Simulation summary

According to RPBE//r2SCAN+rVV10, the reaction Al(OiPr)3* → Al vacancy + Al(OiPr)3(g) at a top Al atom (originally bonded to 5 F) on α-AlF3(01-12) at its fivefold site (1.92 nm² cell) (remark: not checked against measurements; a state may be metastable) has an energy required for desorption of the etch product of 1.78 eV.
According to ωB97M-V//r2SCAN+rVV10, the reaction Hf* + 4 F* → Hf vacancy + HfF4(g) at a top Hf atom (originally bonded to 6 F; already out on the surface, 6.3 Å from its lattice site) on F-covered monoclinic HfO2(-111), 18.3 F atoms/nm² (surface: rebuilt, cell area: 1.31 nm²) (remark: not checked against measurements; the surface has many rebuilt forms, and lower ones may exist; the surface is metastable, as it has a lower form) has an energy required for desorption of the etch product of 2.59 eV.